Simulation summary

At the DFT-r2SCAN level, half-Heusler PtMgSb shows a volume of 21 Å³/atom.
At the DFT-PBE level, Sr2CaO3 in P-3m1 (+1.2% biaxial strain in the (0001) plane) shows a volume of 17 Å³/atom.
At the PBE0 level, GaBN2 in P3m1 shows a calculated smallest direct gap of 5.495 eV.
At the DFT-PBE level, GaAgY2 in P4/mmm shows an energy of formation of -0.5 eV/atom.
At the DFT-PBE level, Nb3Hf2 in Fmmm (+0.75% biaxial strain in the (100) plane) shows a density of states within about 0.2 eV of the Fermi level of 1.580 states/eV per atom, an energy relative to the unstrained cell of 0.432 meV/atom and a mean in-plane stress, positive in tension of 0.837 GPa.
At the DFT-PBE level, ordered Ge0.25Si0.75 in P3m1 shows a volume of 21 Å³/atom.
According to DFT-r2SCAN, EuAlGe in P-6m2 has a net moment of 2.4 μB/atom.
At the WC level, Sn4AuFe6 in R-3m shows a net moment of 1.1 μB/atom.
At the DFT-PBEsol level, NbMoN2 in Cm (+1% biaxial strain in the (001) plane) shows a volume of 10 Å³/atom.
At the DFT-PBEsol level, ZrCo2Si2 in I4/mmm (+3% uniaxial strain along [001], other dimensions held) shows a calculated band gap of 0.0 eV.
According to PET-OMat-S (machine-learned potential), Li2TaNbO6 in R-3 has a volume of 11 Å³/atom.
At the DFT-PBEsol level, GaAl2N3 in P3m1 (+3% uniaxial strain along [0001], other dimensions held) shows an energy relative to the unstrained cell of 12.21 meV/atom and a uniaxial stress, positive in tension of 12.05 GPa.